Simulation summary

Q: What does PET-OMat-S (machine-learned potential) give for Ca2CdZn3Te6 (space group P3m1)?
A: The lowest optical phonon at the zone centre (negative if imaginary) is -33.20 cm⁻¹.

Task: estimate the r²SCAN result for Cd4SnS5 (space group No. 139).
Answer: lowest optical phonon at the zone centre (negative if imaginary) 41.58 cm⁻¹